Crystal; System; Theory; Remark; Singlet energy relative to the triplet (without ZPE) [eV]
gaseous W(O)Me⁻; triplet, anion of: methyloxotungsten; PBE0-D3(BJ)//ωB97X-D3(BJ); the singlet is spin-contaminated, so the true gap is probably about twice this; 0.25
gaseous Ru(dmpd)⁻; triplet, anion of: (2,4-dimethylpentadienyl)ruthenium; r2SCAN-D4//ωB97X-D3(BJ); the singlet is spin-contaminated, so the true gap is probably about twice this; 0.28
gaseous VCp2⁺; triplet, cation of: bis(cyclopentadienyl)vanadium; B2GP-PLYP-D3(BJ)//ωB97X-D3(BJ); the singlet is spin-contaminated, so the true gap is probably about twice this; 0.34
gaseous Mo(NtBu)Br⁻; triplet, anion of: bromo(tert-butylimido)molybdenum; r2SCAN-D4//ωB97X-D3(BJ); the singlet is spin-contaminated, so the true gap is probably about twice this; 0.04
gaseous NiHI; name: hydridoiodonickel; ωB97M-V//ωB97X-D3(BJ); the singlet is spin-contaminated, so the true gap may differ much; 0.48
gaseous HfEt⁻; triplet, anion of: ethylhafnium; B2GP-PLYP-D3(BJ)//ωB97X-D3(BJ); "the singlet is spin-contaminated, so the true gap is probably about twice this; more diffuse functions might bind the anion more; the ion is at best metastable"; 0.17
gaseous BiO⁻; triplet, anion of: bismuth monoxide; ωB97M-V//ωB97X-D3(BJ); the singlet is spin-contaminated, so the true gap is probably about twice this; 0.20
gaseous Ru(dmae)⁺; triplet, cation of: (2-dimethylaminoethoxo)ruthenium; r2SCAN-D4//ωB97X-D3(BJ); the singlet is spin-contaminated, so the true gap is probably about twice this; 0.26
gaseous RhF(NH2)⁺; triplet, cation of: amidofluororhodium; ωB97M-V//ωB97X-D3(BJ); "the singlet is spin-contaminated, so the true gap may differ much; a ground state's spin is unsure"; 0.05
gaseous Mo(EtCp)2H⁺; triplet, cation of: bis(ethylcyclopentadienyl)hydridomolybdenum; r2SCAN-D4//ωB97X-D3(BJ); a ground state's spin is unsure; 0.06
gaseous CuI2⁺; triplet, cation of: copper diiodide; B2GP-PLYP-D3(BJ)//ωB97X-D3(BJ); "the singlet is spin-contaminated, so the true gap is probably about twice this; a ground state's spin is unsure"; 0.01
gaseous SeF⁺; triplet, cation of: selenium monofluoride; B2GP-PLYP-D3(BJ)//ωB97X-D3(BJ); the singlet is spin-contaminated, so the true gap is probably about twice this; 0.42